Computed values

We ran transition-state theory on optB88-vdW//r²SCAN+rVV10 on the reaction HfI4 → HfI4* (between the inhibitors) at a full inhibitor layer of (dimethylamino)trimethylsilane (bound by SiMe3(NMe2) → SiC5H14N* + ½ H2; 2.0 per nm²) on bare W(110) (1.48 nm² cell, gas at 10 Pa) (remark: not checked against measurements; from a constrained structure, not a true saddle; other bonds change too; the inhibitors move aside, over an unknown barrier; the top may be a constrained point on the way into the layer; with estimated vibrations) and found that its common logarithm of the net per-site reaction rate in s⁻¹ at 150 °C, competition from other reactions ignored is 3.4, its common logarithm of the net per-site reaction rate in s⁻¹ at 250 °C, competition from other reactions ignored is 2.7 and its common logarithm of the net per-site reaction rate in s⁻¹ at 350 °C, competition from other reactions ignored is 2.1.